Computed values

crystal; space group; system; method; remark; result; measured
VTi3N2; Imma; -; mBEEF; -; computed bandgap energy 0.00 eV; -
Rb2MnCu2Te4; -; (110) film, about 8 Å thick (on the ordered crystal's own axes), with Se for the outermost Te; PBEsol; -; net magnetization 0.33 μB per atom; -
D024 TiPt3; P63/mmc; Be substituting for Pt (site 2 of 2), 1 in 24; r2SCAN; -; N(E) within ~0.4 eV of E_F 0.521 states/eV per atom; -
Sn2Ga2In3; C2/m; (100) face, 5.1 Å film; HSE06; doubtful: it includes the strain energy of another functional's geometry; surface energy σ 0.39 J m⁻²; -
MoWS3Se; Pmn21; sheet, 1 layer; r²SCAN+D3(BJ); -; energy of cleavage 0.46 J m⁻²; -
brookite (TiO2); -; (010) face, 13.8 Å film; r2SCAN; -; computed bandgap energy 2.72 eV; bulk TiO2 (brookite, Pbca): band gap = 3.2 eV
Co3MoW2; Pmm2; neutral vacant molybdenum site, 36-atom cell, from the pure elements; r2SCAN; -; energy of formation -0.18 eV; -
Ni4PtHf; F-43m; neutral vacant hafnium site, 24-atom cell; rMS-RPBEl; doubtful; N(E) within ~0.4 eV of E_F 1.272 states/eV per atom; -
Cu2YMg; Fm-3m; -; HSE06; -; E_f -0.20 eV per atom; -
GaCaLiN2; P21/c; (010) face, 6.9 Å film; PBEsol; -; computed E_g (direct) 1.766 eV; -
Ca3SeC3; P-6m2; (11-20) face, 4.0 Å film; LDA; -; E_vac − E_CBM 2.45 eV; -
wurtz-stannite MnCu2SiS4; -; neutral vacant manganese site, 32-atom cell; r2SCAN; -; "computed largest eigenvalue gap in the neighborhood of the Fermi level 1.271 eV; computed HOMO-LUMO gap 0.000 eV"; -